Simulation summary

Task: estimate the HSE06 result for the (001) surface of LiBiF4 (I41/a) (11.2 Å film).
Answer: IP 8.77 eV

Q: What does r2SCAN+D3(BJ) give for a 2D form of As2O3 (C2) (2-layer)?
A: The IP is 6.17 eV.

Task: estimate the TM result for the (001) surface of BaAu2SiSe4 (I222) (12.4 Å thin film).
Answer: IP 5.18 eV

Task: estimate the r²SCAN result for the (010) surface of V2Ti2O7 (P-1) (5.0 Å thin film).
Answer: IP 5.00 eV

Q: What does r²SCAN give for the (10-10) surface of 2H-CuAlO2 (P6_3/mmc) (4.9 Å thin film)?
A: The IP is 4.79 eV.

Q: What does GGA-PBEsol give for the (001) surface of InP (P4_2/mnm) (14.6 Å thin film)?
A: The IP is 5.13 eV.
As measured, InP (F-43m) has an ionisation energy of 5.7 eV (sum of gap and electron affinity).

Q: What does HISS give for the (100) surface of Si3Ge2Sn (I-4m2) (slab thickness 8.0 Å, H-passivated)?
A: The IP is 4.89 eV.

Task: estimate the HSE06 result for the (010) surface of ScAgTe2O8 (Cmmm) (7.1 Å thin film).
Answer: IP 6.69 eV

Q: What does r²SCAN give for the (0001) surface of SnGe (P6_3/mmc) (slab thickness 14.1 Å, H-passivated)?
A: The IP is 4.54 eV.

Task: estimate the GGA-PBEsol result for the (110) surface of Rb3CoH6 (Fm-3m) (11.9 Å thin film).
Answer: IP 2.45 eV

Q: What does LDA give for a 2D form of TiHf2S6 (P-31m) (1L nanosheet)?
A: The IP is 6.36 eV.

Q: What does WC give for the (010) surface of MgBe2S3 (Cc) (10.9 Å film)?
A: The IP is 6.21 eV.

Q: What does r2SCAN+rVV10 give for the (110) surface of MnGa2O4 (C2/m) (8.6 Å thin film) (remark: not the ground state)?
A: The IP is 4.46 eV.

Q: What does HSE12s give for the (001) surface of L-Mg2NF (7.5 Å thin film)?
A: The IP is 4.60 eV.

Task: estimate the GGA-PBEsol result for a (11-20) film of FrLuS2 (about 8 Å thick (on the ordered crystal's own axes), with Cs for the outermost Fr).
Answer: IP 4.24 eV

Task: estimate the HLE17 result for the (001) surface of HfS2 (Fd-3m) (12.8 Å thin film).
Answer: IP 7.30 eV